Simulation summary

bare β-Si3N4(0001), O atom (bonded to C, and to Si of the surface; accepting an H bond from O) of intact adsorbed acetylacetone (enol), coverage 0.67 per nm²
functional: r²SCAN ΔSCF on r²SCAN+rVV10 geometries
remark: not checked against measurements; the surface is metastable, as it has a lower form; at best metastable, as a reacted form is lower
ΔEB(O 1s) vs. C-bound O in Hacac(g): 0.83 eV
initial-state part of the O 1s shift (relative to O bonded to C in gaseous Hacac): 2.11 eV
final-state (screening) part of the O 1s shift (relative to O bonded to C in gaseous Hacac): -1.28 eV

amorphous Ga2O3, O atom (bonded to 3 Ga; 3.72 Å from the defect) at interstitial H (charge -1; as H on metal; nearest metals Ga at 1.5 Å, Ga at 2.9 Å, Ga at 2.9 Å, Ga at 3.0 Å and Ga at 3.0 Å)
functional: HSE06 on r²SCAN geometries
remark: such values missed their lab check; a learned potential made the glass; usually not the lowest form at this charge; includes a lasting rearrangement of the glass
¹⁷O C_Q: 4.97 MHz

H3PO4-assisted hydrolysis of the Si–N bond in the silicon nitride cluster model Si(NHSiH3)F2-NHSiH3 in aqueous solution, 3 extra explicit H2O, [etchant] = 1 M, associative pathway
functional: ωB97M-V/C-PCM//B3LYP-D4
remark: this method missed its lab check
reactant-complex free energy at 25 °C, referenced to the free reactants: 30.9 kJ/mol
Gibbs free energy of the first transition state (Si-O bond formation) relative to the separated reactants at 25 °C: 37.2 kJ/mol
ΔG of the first intermediate (adduct) vs. separated reactants at 25 °C: 39.6 kJ/mol
ΔG(separated reactants → TS2) at 25 °C with 2 H transfers in TS2: 41.9 kJ/mol
free energy of intermediate 2 (an adduct) with respect to the isolated reactants at 25 °C: 7.5 kJ/mol
free energy of the third activated complex (H transfer) relative to the sum of the individual reactant free energies at 25 °C: 53.8 kJ/mol

MgCp2 adsorbed on hydroxylated bixbyite Y2O3(111), with 3.1 bridging OH per nm², non-dissociative adsorption, θ = 0.52 nm⁻²
functional: r²SCAN+rVV10
remark: partly dissociated, with a bond stretched by over 18%
shortest bond length between an C atom of the adsorbate and an Y atom of the surface: 2.99 Å
shortest bond length between an Mg atom of the adsorbate and an O atom of the surface: 1.91 Å
largest Δr(Mg–C) upon adsorption: 1.882 Å
largest C-C bond length change upon adsorption: -0.013 Å

Si(CH3)2(OH)* dissociation into Si(CH3)(OH)* and CH3* on Ru(0001)
functional: r²SCAN+rVV10//rev-vdW-DF2
remark: not checked against measurements
energy of reaction with all species adsorbed separately: -0.43 eV

C (space group Fd-3m), Pd on C's site, charge -1, 3 unpaired electrons, no free-carrier scattering, 1e20 defects/cm³
functional: HSE06 (partly with r²SCAN force constants) + T-matrix and Boltzmann transport
remark: the same calculation in r2SCAN missed its lab check on dopants that give free carriers; leaves out scattering by the defect's spin or reorientation; from a small supercell, whose images affect the defect strongly
average inverse relaxation time for phonon-defect scattering at 4 THz: 11 ns⁻¹
average inverse relaxation time for phonon-defect scattering at 6 THz: 980 ns⁻¹
average inverse relaxation time for phonon-defect scattering at 8 THz: 55 ns⁻¹
average inverse relaxation time for phonon-defect scattering at 12 THz: 46 ns⁻¹
average inverse relaxation time for phonon-defect scattering at 16 THz: 110 ns⁻¹
average inverse relaxation time for phonon-defect scattering at 24 THz: 120 ns⁻¹

Si on C's site near the interface of SiO2 on the polar faces of 4H-SiC, 0.4 Å into the 4H-SiC from interface 2, the C face, (000-1), of 4H-SiC against SiO2, at a site bonded to 4 Si, Fermi level at the VBM of 4H-SiC, against Si and graphite
functional: r²SCAN
remark: one site in one model; not checked against measurements
formation energy, charge state +1: 3.37 eV
formation energy, charge state 0: 3.52 eV
formation energy, charge state -1: 7.66 eV

amorphous Al2O3 with 7.2 OH per 100 Å² of surface, bis(cyclopentadienyl)dihydridomolybdenum adsorbed on a full inhibitor layer of acetylacetone (enol) (bound by Hacac + OH* → C5H7O2* + H2O; 3.6 per nm²), less one molecule per cell,, 1.11 nm² periodic slab model
functional: transition-state theory on HSE06-D3(BJ)//r²SCAN+rVV10
remark: not checked against measurements; one patch of a glass that a learned potential made; the slab has a lower form; with estimated vibrations
activation energy for molecular desorption from the Arrhenius equation at 250 °C: 0.59 eV
150 °C rate constant for desorption as the intact molecule, as log10(k/s⁻¹): 10.0
250 °C rate constant for desorption as the intact molecule, as log10(k/s⁻¹): 11.3
350 °C rate constant for desorption as the intact molecule, as log10(k/s⁻¹): 12.2

an extra Mg atom in amorphous Al2O3, charge +2, Fermi level at mid-gap, mean over cells' lowest sites
functional: HSE06 on r²SCAN geometries
remark: not checked against measurements; a learned potential made the glass
incorporation energy relative to an isolated Mg atom: -4.04 eV

rock-salt ScSb (space group Fm-3m), r2SCAN structure
functional: HSE
remark: without dispersion, so weakly bound layers or chains may lie too far apart
⟨vF⟩: 7.88 ×10⁵ m/s

Si-O bond breaking by HF(aq) in SiO2 modeled as a Si(OSiH3)(OH)2-OSiH3 cluster, no further explicit waters, etchant at 1 mol/L, associative path
functional: DLPNO-CCSD(T)/CBS//B3LYP-D4 plus ωB97M-V/SMD solvation
remark: this method missed its lab check
largest free energy barrier at 25 °C measured from the reactants or any preceding minimum: 110.8 kJ/mol
log10 of the reaction rate per bond in 1/s from the Eyring equation at 25 °C with 1 M etchant: -6.6

A15 Mo3Os (space group Pm-3n), r2SCAN structure
functional: r²SCAN + Boltzmann transport with a constant mean free path
remark: this method missed its lab check; the mean Hall coefficient's sign depends on the scattering that is assumed; the bands' parts of the mean Hall coefficient nearly cancel, so unequal scattering could change even its sign
ordinary RH (295 K, B → 0): 0.062 ×10⁻¹⁰ m³/C

zinc-blende InP (space group F-43m), interstitial H, charge +1
functional: HSE06 (partly with r²SCAN force constants) + T-matrix
remark: not checked against measurements; the defect's scattering is probably a little low; a weak resonance can come from the cell's size; rough, as an atom is too loosely held to be harmonic
resonance frequency for phonon scattering: 1.3 THz

formation of [Y(OH)4(H2O)2]⁻ from aqueous [Y(OH)3(H2O)4] with release of H2O and H⁺
functional: ωB97M-V/SMD//B3LYP-D4 with 12 explicit outer waters plus a DLPNO-CCSD(T) correction found without them
remark: the same calculation in ωB97M-V/SMD missed its lab check; the method's mean absolute error on like measurements is 1.9 log units
acid ionization constant (pK_a) at 25 °C: 12.1

m-hafnium(IV) oxide, nearest-neighbor Sr_Hf–H_i pair, total spin moment of 1 μB in the -2 charge state and 0 μB in the -3 charge state
functional: DD-r²SCAN
remark: one charge is never the lowest (negative U); the pair isn't bound at some charges; one vibration describes it poorly; the host also self-traps holes; from an extrapolated curve; such barriers missed their lab check, and real ones can be far lower
ΔEb for hole capture, q = -3 (classical, from potential energy curves along the configuration coordinate): 0.92 eV

intact O2 molecule in the interstitial space of amorphous In–Ga–Zn oxide (In/Ga/Zn = 2/1/2), in the configuration beside a void that for defect charge 0 is triplet-state O2, one oxygen atom having a 2.57 Å bond to indium and the other no bond to a metal
functional: r²SCAN
remark: a learned potential made the glass; not checked against measurements, and a related check on crystals missed; one site in one model
(2-/0) thermodynamic transition level below the conduction band edge: 0.32 eV
(-/0) thermodynamic transition level below the conduction band edge: 0.57 eV
(2-/-) thermodynamic transition level below the conduction band edge: 0.06 eV

hydrogenated amorphous silicon carbonitride (a-SiCN:H, 39 at.% H, Si36N22C28H54 cell), reaction Si-CH3 + HBr → Si-Br + CH4 of one molecule with one Si-CH3 bond, single site chosen for a low-energy transition state: bond length 1.88 Å, Si under attack with 1 N and 3 C neighbors, departing C with 3 H and 1 Si neighbors and angles to the bond of 106°, 112° and 116°
functional: transition-state theory on r²SCAN+rVV10
remark: not checked against measurements; the glass is a bond-switching model; no tunnelling or back reaction
base-10 logarithm of the ZPE-inclusive rate prefactor in s⁻¹ at 25 °C: 13.1
log₁₀ k (k in s⁻¹, from the reactant complex, 400 °C): 8.6
log₁₀ k_eff (effective rate per bond in s⁻¹, equilibrium with 1 bar gas, 400 °C): 0.6
base-10 logarithm of the ZPE-inclusive rate prefactor in s⁻¹ at 400 °C: 12.6
log₁₀ k (k in s⁻¹, from the reactant complex, 900 °C): 10.1
log₁₀ k_eff (effective rate per bond in s⁻¹, equilibrium with 1 bar gas, 900 °C): 2.8

gas-phase reaction W(CO)3 → W(CO)2 + CO
functional: ωB97M(2)//PBE0-D3(BJ)
remark: this method missed its lab check
bond-breaking enthalpy at 298 K: 273.1 kJ/mol

monoclinic β polymorph of Ga2O3 (C2/m) with Ga-site In doping (site fraction 8.33%, dopant density 3.2×10²¹/cm³), charge-neutral periodic doping, site bonded to 6 oxygen atoms, cell fixed to the undoped r2SCAN lattice, no spin-orbit interaction
functional: HSE06 on r²SCAN geometries
remark: not checked against measurements
shift of the valence band maximum on doping, referenced to the host atomic cores: -0.032 eV
VBM spectral weight: 94 %
atom-projected weight of In at the valence band edge EV: 0.8 %
change in CBM energy due to doping, with the host atom cores as reference: 0.011 eV
retained spectral weight at the conduction band minimum (CBM): 99 %
In character of the CBM: 6.4 %

4H-SiC (space group P63mc), Mg on Si's site next to a vacancy of Si, 4H polytype, charge +1, spin 3/2, on the quasi-cubic site of Si and the quasi-cubic site of Si, about C1 symmetry, nucleus: Si with 4 C at 1.85 to 1.90 Å, 1.85 Å from the atom with the most spin
functional: PBEsol on HSE06 geometries
remark: a state with opposed spins is lower; the ground state is unsure; the isotropic part lacks core polarization
²⁹Si isotropic hyperfine coupling constant: 12.3 MHz
anisotropic ²⁹Si hyperfine constant b (A∥ = a + 2b): 0.16 MHz

Si(111) covered by 1 ML H (one per top Si atom), etch step (*Si)GeH2Cl → *SiCl + GeH2(g) (GeH2 leaving), in-plane supercell area: 1.15 nm2
functional: r²SCAN+rVV10
remark: the saddle covers only part of the step
silicon-chlorine distance in the transition-state geometry, for the bond that forms: 2.29 Å
r(Ge-Cl) at the TS, bond broken: 2.45 Å
r(Ge-Si) at the TS, bond broken: 2.92 Å
ω_imag at the TS, lower bound on its absolute value: 117 cm^-1

a 4-atom Al cluster on monolayer h-BN, lowest form found, unreacted with the surface
functional: rev-vdW-DF2
remark: the same calculation in r2SCAN+rVV10 missed its lab check
energy gain per atom on clustering of isolated adatoms (positive if clustering is favourable): 1.29 eV
energy cost of splitting off one atom as an isolated adatom: 1.92 eV
excess energy per atom relative to the bulk metal: 1.73 eV
per-atom atomization energy of the supported cluster, to free atoms and the bare surface: 1.61 eV
E_frag (2 + 2 atoms, fragments adsorbed): 2.32 eV

GeSi3 (space group P-4m2, No. 115), Nb_Si defect, ordered alloy, host site 2g (neighbors: 2 × Si, 2 × Ge, ⟨d⟩ = 2.38 Å), growth limit of lowest defect formation energy, μ − μ(element) = -1.6 eV for Nb and 0 eV for Si
functional: r²SCAN with HSE06 band edges
remark: not checked against measurements
formation energy in the +1 charge state with the Fermi level at the valence band maximum: 4.15 eV
formation energy in the 0 charge state with the Fermi level at the valence band maximum: 4.55 eV
formation energy in the -1 charge state with the Fermi level at the valence band maximum: 5.12 eV
formation energy for EF in the middle of the band gap: 4.55 eV

gaseous MoCl4(NCMe)2, name: bis(acetonitrile)tetrachloromolybdenum
functional: binary-encounter-Bethe (BEB) theory on Hartree-Fock orbitals with an ωB97M-V threshold
remark: not checked against measurements; its ionization threshold is unsure; Hartree-Fock's electronic state may differ from DFT's
Maxwellian-averaged ionization rate coefficient at an electron temperature of 2 eV: 8.6e-16 m³/s
Maxwellian-averaged ionization rate coefficient at an electron temperature of 3 eV: 6.7e-15 m³/s
Maxwellian-averaged ionization rate coefficient at an electron temperature of 5 eV: 4.2e-14 m³/s
Maxwellian-averaged ionization rate coefficient at an electron temperature of 10 eV: 2.1e-13 m³/s